Calculated properties

r²SCAN+rVV10 gives Pa₃Al (I4/mmm) a volume per atom of 22.4 Å³ per atom. GGA-PBE predicts that KAlSi (P4/nmm) has a volume per atom of 25.5 Å³ per atom.